Computed values

With r2SCAN with HSE06 band edges, we obtain for an Au₃In contact to c-BN(001) (remark: this method failed its lab check) an electron barrier of 3.04 eV and a hole barrier of 2.75 eV.
With r2SCAN+rVV10 with HSE06 band edges, we obtain for an YPt₂(111)/Ge₂Sb₂Te₅(0001) stack (remark: this method failed a lab check: a barrier's change between two metals on one substrate) an electron barrier of -0.02 eV and a hole barrier of 0.36 eV.
With r2SCAN+rVV10 with HSE06 band edges, we obtain for P-3m1 NiTe2(0001) on Fm-3m Li2Te(111) (remark: this method failed a lab check: a barrier's change between two metals on one substrate) an electron barrier of 2.34 eV and a hole barrier of 0.58 eV.
Calculations on Nb2AlC on Si(111) with r2SCAN with HSE06 band edges (remark: this method failed its lab check) yield an electron barrier of 0.40 eV and a hole barrier of 0.72 eV.
With r2SCAN with hybrid band edges, we obtain for amorphous La₀.₆Ca₀.₄O₁.₃ on Ge (remark: a learned potential made the glass; this method failed its lab check) an electron barrier of 2.456 eV and a hole barrier of 1.91 eV.
Calculations on TaGe2 on In2AsP(001) with r2SCAN with HSE06 band edges (remark: this method failed a lab check: a barrier's change between two contacts on one III–V crystal; this method failed a lab check: a barrier's change between two nitrides or other such compounds on Si or Ge) yield an electron barrier of 0.01 eV and a hole barrier of 0.74 eV.
With r2SCAN with HSE06 band edges, we obtain for a LaPt₅ contact to ZnTe(110) (remark: this method failed its lab check) an electron barrier of 1.11 eV and a hole barrier of 0.85 eV.
With r2SCAN with HSE06 band edges, we obtain for a Ni₂Ga₃ contact to GaAs(110) (remark: this method failed its lab check) an electron barrier of 0.67 eV and a hole barrier of 0.56 eV.